Simulation summary

Calculations on Li at the Si position in A15 Mo$_3$Si in Pm$\bar{3}$n, no. 223 (site fraction 1/8) with DFT-r2SCAN yield a mean density of states in a window of roughly ±0.4 eV centred on E$_F$ of 0.451 states/eV per atom.

Calculations on Rb$_2$MoO$_2$S$_2$(001) surface in C2/c, no. 15 (film 4.2 angstroms in thickness) with MGGAC yield a CBM depth below vacuum of 2.72 eV.

Calculations on Ti$_5$Co$_6$Zn(001) surface in Immm, no. 71 (film 12.4 angstroms in thickness) with DFT-PBEsol yield a workfunction of 4.49 eV.

Calculations on a neutral Pt vacancy (next to 4 Au and 8 Pt) in Pt$_4$NiAu in P4/mmm, no. 123 (24-atom simulation cell, with respect to the elemental phases) with DFT-r2SCAN yield a formation energy of 0.69 eV.

With DFT-HSE06, we obtain for tetragonal Nb2WCrC2(110) surface in P4mm, no. 99 (d_slab = 11.1 Å) a computed bandgap energy of 0.00 eV.

With DFT-r2SCAN, we obtain for Co at the Cu position in Cu$_6$GaO$_8$ in I4/mmm, no. 139 (site fraction 1/12) a cell length a of 6.345 Å, a unit-cell parameter c of 9.052 Å and a mean dopant-site bond length (CN = 4) of 1.815 Å.

Calculations on a neutral Zr vacancy (4-fold site) in Zr3Ge in P1 (32-atom cell, Zr-rich) with PET-OMAD-S (machine-learned potential) yield a formation energy of 3.12 eV.

With vdW-DF, we obtain for a neutral Si vacancy in Cs$_2$SiH$_6$ in Fm$\bar{3}$m, no. 225 (36-atom simulation cell, with respect to the elemental phases) (remark: doubtful: it includes the strain energy of another functional's geometry) a formation energy of 2.10 eV.